Calculated properties

| Compound | System | Functional | Remark | Core-level As 3d binding-energy shift (relative to the same atom without the defect) [eV] |
|---|---|---|---|---|
| Al2O3 on In0.5Ga0.5As(110) | As atom (bonded to 1 F at 1.89 Å, 1 Ga at 2.41 Å and 1 In at 2.65 Å; bonded to the added F; 0.7 Å into the In0.5Ga0.5As from the interface) at an As dangling bond (backed by two Ga and one In) with added F (charge 0; 0.9 Å into the In0.5Ga0.5As from the interface) in a stack | r2SCAN ΔSCF on HSE06 geometries | atoms' shifts narrowly missed their lab check; one small model of the interface; the alloy is an ordered stand-in | 0.53 |